RPBE//r2SCAN+rVV10 predicts that the reaction AlMe2(OiPr) → AlMe(OiPr)* + Me* (dissociative adsorption) on InGaZnO4 (amorphous, bare surface) (periodic cell with a 1.16 nm² cross section) (remark: not checked against measurements; one patch of a glass that a learned potential made) has an adsorption energy before reaction (negative if bound) of -1.67 eV, a reaction energy (from the separated reactants to the product) of -0.93 eV and a reaction energy (from the separated reactants to the product, at the best site found) of -2.51 eV.
HSE06 gives N-vacancy defect near the interface between Al2O3 and Al0.25Ga0.75N(0001) (1.5 Å deep in Al0.25Ga0.75N, interface 1, Ga-face (0001) Al0.25Ga0.75N/Al2O3) (remark: one site in one model; shallow levels aren't counted; the defect moves or rebonds away from this site; a lower state of another sort isn't counted) a stable charge with the Fermi level at the VBM of Al0.25Ga0.75N of 3 e and a stable charge with the Fermi level at the CBM of Al0.25Ga0.75N of 1 e.
r2SCAN predicts that Mg solute in trinickel silicide (Ni3Si) (space group Pm-3m, no. 221) (element-rich limits at μi = μi(pure element) or where a vacancy formation energy reaches zero, other compounds neglected) (remark: not checked against measurements) has an equilibrium activation energy of diffusion as an interstitial, from its most stable site (Ni-rich) of 6.05 eV and an equilibrium activation energy of diffusion as an interstitial, from its most stable site (Si-rich) of 5.66 eV.
r2SCAN predicts that an In atom (neighbours O at 2.13, 2.17, 2.19, 2.22 and 2.33 Å; H at 1.91 Å; nearest metal In at 3.25 Å; 1.91 Å from the defect) at an O vacancy holding one H (charge +1; as H on metal; the missing O was bonded to 4 In; nearest metals In at 2.1 Å, In at 2.1 Å, In at 2.4 Å, In at 2.5 Å and In at 3.5 Å) in In2O3 in the amorphous state (remark: not checked against measurements; a learned potential made the glass; without the cell's charged background, about 0.2 eV higher per unit of positive charge; with the core hole its sign may differ) has an initial-state In 1s binding-energy shift (relative to its element's mean in the defect-free film) of 0.50 eV and an initial-state In 1s binding-energy shift (relative to the same atom without the defect) of 0.31 eV.
rev-vdW-DF2//r2SCAN+rVV10 gives the etch step (*N)(*O)2SiF + HF(g) → (*O)2SiF2 + *NH (HF breaking the Si-N back bond, with a neighbouring group of the surface as the proton's relay) on amorphous Si2N2O with 1.7 NH2, 3.4 OH and 3.4 NH per nm² (at the Si that starts bonded to F at 1.59, O at 1.62, O at 1.62 and N at 1.70 Å, whose 1.70 Å bond breaks, 1.18 nm² cell) (remark: not checked against measurements; one patch of a glass that a learned potential made; one site of one small amorphous model; the surface is metastable, as it has a lower form) an adsorption energy before reaction (negative if bound) of -0.79 eV.
PBEsol gives a single Au adatom on Rh(110) a distance to the nearest Rh atom (at its lowest site) of 2.68 Å, a height above the clean surface's outermost atom (at its lowest site) of 1.41 Å, a Bader charge (at its lowest site) of -0.25 e and a magnitude of its Hirshfeld spin moment (at its lowest site) of 0.00 μB.
rev-vdW-DF2 predicts that interstitially dissolved Cl in the subsurface region of Ti5Si3(0001) terminated by Si and Ti (2.1 Cl atoms/nm², lowest-energy site 2.15–4.3 Å below the surface) (remark: this method missed its lab check on pure metals) has an absorption energy (Cl taken from gaseous HCl minus ½ H2, negative if exothermic) of -1.04 eV and an energy relative to Cl on the surface of 1.79 eV.
HSE06 gives a Bi_{In} center in indium phosphide (InP) (net magnetization 0 μB (q = +2), 1 μB (q = +1)) (remark: such energies were too low in their lab check) a vertical emission energy if radiative (electron capture at charge +2) of 0.84 eV, a vertical photoionization energy (electron release from charge +1) of 1.25 eV, a vertical emission energy if radiative (hole capture at charge +1) of 0.10 eV and a vertical photoionization energy (hole release from charge +2) of 0.51 eV.
r2SCAN ΔSCF on r2SCAN+rVV10 geometries predicts that a Cl atom (bonded to 2 Hf of the surface) of reacted SiCl4 (split into Cl3Si (on O) and Cl (on Hf)) on amorphous HfO2 with 6.7 F per nm² (coverage 0.84 per nm²) (remark: not checked against measurements; one small patch, and a learned potential made the glass; the surface is metastable, as it has a lower form; other products may be lower) has a core-level Cl 2p3/2 binding-energy shift (relative to Cl bonded to Si in gaseous SiCl4) of -2.82 eV, an initial-state part of the Cl 2p3/2 shift (relative to Cl bonded to Si in gaseous SiCl4) of -1.40 eV and a final-state (screening) part of the Cl 2p3/2 shift (relative to Cl bonded to Si in gaseous SiCl4) of -1.42 eV.
r2SCAN+rVV10 predicts that a SnS-type single-layer PbGeSSe (top sublayer Ge + S, bottom sublayer Pb + Se) (zero polar displacement, clamped to the polar-phase cell) (remark: not checked against measurements) has an energy relative to the polar form of 460.00 meV per 4-atom cell.
r2SCAN predicts that a F_{O}-Hf_{Si} pair in alpha-quartz silica (space group P3_221, no. 154) (net magnetization 1 μB (q = 0), 0 μB (q = -1), metastable geometry for q = 0) (remark: one charge is never the lowest (negative U); it has rearranged away from the named sites; such values missed their lab check) has a relaxation energy (charge 0, from the geometry of charge -1) of 1.82 eV and a relaxation energy (charge -1, from the geometry of charge 0) of 2.96 eV.
LAK on r2SCAN geometries predicts that an O atom (bonded to 4 In; 2.36 Å from the defect) at interstitial H (charge -1; as a hydroxyl; nearest metals Ga at 2.4 Å, In at 2.6 Å, In at 2.7 Å, In at 2.8 Å and In at 2.9 Å) in indium gallium oxide (amorphous, 3 In per 1 Ga) (remark: such values missed their lab check; a learned potential made the glass; metals trap two of the electrons, and in HSE06 such forms are almost never as stable as charge +1; includes a lasting rearrangement of the glass) has a quadrupole coupling C_Q of ¹⁷O of 2.13 MHz.